First-principles data

Formula; Space group; Functional; Remark; Energy of mixing from RbNa2TaSe4 and RbK2TaSe4 in the I-42m structure [meV/atom]
RbKNaTaSe4; I-4, No. 82; r2SCAN; doubtful: the cell and its end members may not have kept one structure; -4.087